Computed values

- rhombohedral CuHfNS (space group R-3m), (11-20) surface, 3.6 Å film: HSE12 calculated Eg^dir 2.224 eV